Calculated properties

Crystal & Case & Method & Remark & Fermi contact coupling of 14N at the atom carrying the most spin, charge state +4 [MHz] \\
\hline
near-interfacial V_O defect with one N atom added, a-SiO2 on a-InGaZnO4, model #2 & 0.5 Å deep in a-SiO2, measured from interface 2 & HSE06 & one site in one model; this method missed its lab check & 30.6 \\